zirconium trisulfide, Cl_S center (3-fold site) in a sheet, doped with 4.17% chlorine
functional: HSEsol
remark: doubtful: the k-mesh, or the interpolation on it, may be too coarse
work function φ: 5.96 eV

cubic IrRhIn2 (space group Fm-3m, cubic), (110) surface, slab thickness = 6.8 Å
functional: r2SCAN meta-GGA
remark: doubtful
density of states within about 0.2 eV of the Fermi energy: 0.559 states/eV per atom

tetragonal FeCoPtNi (space group I-4m2, tetragonal), (100) surface, slab thickness = 3.7 Å
functional: DFT (PBEsol)
remark: doubtful
spin polarization near the Fermi level: -61.47 %

Ba2ZnO2Cl2 (space group C2/m), neutral Ba vacancy, 28-atom cell
functional: r2SCAN meta-GGA
total spin moment m_s of the cell: 2 Bohr magnetons
largest single-site spin moment (m_max): 0.618 Bohr magnetons

ThCr2Si2-type BaRu2As2, neutral Ru_As center, cell size N_atoms = 25
functional: r2SCAN meta-GGA
density of states within about 0.4 eV of the Fermi energy: 0.681 states/eV per atom

monoclinic In4GaAs3Sb2 (space group Cm, monoclinic), (010) surface, slab thickness = 6.6 Å
functional: PBEsol+D3(BJ)
EA: 4.40 eV

tetragonal Zn5S4Te (space group I-4, tetragonal), (100) surface, slab thickness = 17.4 Å
functional: DFT (PBEsol)
VBM depth below vacuum: 5.72 eV

tetragonal Nb3Cu (space group P4/nmm, tetragonal), neutral O_i center, supercell of 32 atoms, under copper-rich conditions
functional: MACE-MPA-0 (machine-learned potential)
E_f: -1.87 eV

tetragonal MgScZr2C (space group P4/mmm, tetragonal), N_C center, sublattice concentration 1/6
functional: HSE06 hybrid DFT
ΔE_sub: -2.01 eV

trigonal Cs3RbK2Sb2 (space group P3m1, trigonal), Ca_K center (site 1 of 2), sublattice concentration 1/8
functional: MACE-MPA-0+D3(BJ) (machine-learned potential)
ΔE_sub: -0.58 eV

hexagonal lead sulfide (space group P63/mmc, hexagonal)
functional: r2SCAN meta-GGA
length of lattice vector a: 4.123 Å
lattice parameter c: 7.334 Å
density ρ: 7.359 g/cm3
average nearest-neighbor distance: 3.005 Å
closest atom–atom distance: 3.005 Å
measured: PbS (galena, Fm-3m): density = 7.58 g/cm³ (298 K, approximate)

AlB2-type vanadium diboride, (10-11) surface, slab thickness = 7.8 Å
functional: r2SCAN meta-GGA
work function φ: 4.60 eV
measured: VB2 (P6/mmm): work function = 3.88 eV (probably effective work function, thermionic emission)

hexagonal Zr5Sb3P (space group P63/mcm, hexagonal), neutral V_Sb center, 36 atoms per supercell, pure elements as reference
functional: r²SCAN+SOC
remark: doubtful: it includes the strain energy of another functional's geometry
E_f: 3.07 eV

tetragonal Ta3Ag2 (space group I4/mmm, tetragonal), (110) surface, slab thickness = 7.1 Å
functional: r2SCAN meta-GGA
work function φ: 4.56 eV

rhombohedral In2PbMnCl6 (space group R-3, rhombohedral), neutral V_In center, cell size N_atoms = 30
functional: r2SCAN meta-GGA
total spin moment m_s of the cell: 14 Bohr magnetons
largest single-site spin moment (m_max): 4.434 Bohr magnetons

monoclinic AgGaSTe (space group Cc, monoclinic), (010) surface, slab thickness = 4.2 Å
functional: MACE-MPA-0 (machine-learned potential)
surface energy γ: 0.19 J/m2

trigonal cobalt antimonate (space group P-31m, trigonal), (10-11) surface, slab thickness = 9.4 Å
functional: HLE16
remark: not the ground state
net magnetic moment μ: 0.33 μB per atom

trigonal Be8Se7O (space group P3m1, trigonal)
functional: HSE06 hybrid DFT
strong optical absorption onset E_onset at 10 μm⁻¹: 5.189 eV
optical reflectance for 589 nm light: 17.36 %
n(589 nm): 2.428
extinction coefficient κ (λ = 589 nm): 0.000
n(193 nm): 3.975
extinction coefficient κ (λ = 193 nm): 1.207

tetragonal CrRh2 (space group I4/mmm, tetragonal)
functional: DFT (PBEsol)
density of states within about 0.2 eV of the Fermi energy: 0.979 states/eV per atom
average band velocity magnitude at E_F: 4.469 10⁵ m/s
isotropic shear modulus μ (Hill approximation): 152.2 GPa
modulus of elasticity (Hill average): 388.2 GPa
C11: 565.1 GPa
C12: 104.6 GPa

trigonal Hf3Se2Te4 (space group P3m1, trigonal), neutral V_Hf center (site 2 of 3), 36 atoms per supercell, pure elements as reference
functional: rev-vdW-DF2
E_f: 4.28 eV

hexagonal LuPtAs (space group P63/mmc, hexagonal)
functional: HSE06 hybrid DFT
density of states within about 0.4 eV of the Fermi energy: 0.176 states/eV per atom

Mg5PtZn4 (space group P4/mmm), Li substituting for Mg (next to 6 Mg and 8 Zn), 1 in 20
functional: HSE06 hybrid DFT
ΔE_sub: -0.23 eV

tetragonal Cd5SeTe4 (space group I-4m2, tetragonal), As_Te center (site 2 of 2), sublattice concentration 1/12
functional: DFT (PBEsol)
remark: doubtful: it relaxed to a cell whose proportions differ from the given one's by over 8%
ΔE_sub: 1.49 eV

La2RhAs2 (space group P63/mmc), (11-20) surface, 6.4 Å film
functional: r2SCAN meta-GGA
average nearest-neighbor distance: 2.752 Å
z_max − z_min of the slab's atomic positions: 4.352 Å
closest atom–atom distance: 2.337 Å

rhombohedral Co4Pd (space group R-3m, rhombohedral), (11-20) surface, slab thickness = 6.3 Å
functional: HSEsol
remark: doubtful: the cells may be in different spin or electronic states, so their differences needn't come from the stated change
net magnetic moment μ: 1.66 μB per atom

tetragonal CoPt2 (space group I41/amd, tetragonal), (110) surface, slab thickness = 6.7 Å
functional: DFT (PBEsol)
surface energy γ: 2.42 J/m2

AgAl6 (space group I4/mmm)
functional: MACE-MPA-0 (machine-learned potential)
remark: without LO-TO splitting
highest Γ-point phonon frequency: 254 cm-1

Mg9In2Al (space group P4/mmm), Ca substituting for Mg (site 1 of 4), 1 in 36
functional: HSE06 hybrid DFT
ΔE_sub: -0.02 eV

TiMo3Al12 (space group Cm), W substituting for Mo (site 1 of 3), 1 in 6
functional: r2SCAN meta-GGA
remark: doubtful: the average over energy may be far from the value at the Fermi level itself, and can even change the other way
density of states within about 0.4 eV of the Fermi energy: 0.359 states/eV per atom

Mg4Co (space group I4/m), neutral Co vacancy, 60-atom cell, Co-rich
functional: r2SCAN meta-GGA
remark: doubtful: the cells may be in different spin or electronic states, so their differences needn't come from the stated change
E_f: -1.25 eV

rhombohedral Ti4MoC4N (space group R-3m, rhombohedral)
functional: r²SCAN+SOC
density of states within about 0.4 eV of the Fermi energy: 0.322 states/eV per atom

triclinic Zr3Nb5C4N4 (space group P1, triclinic), neutral C_N center (site 2 of 4), 32 atoms per supercell, pure elements as reference
functional: r2SCAN meta-GGA
E_f: 1.80 eV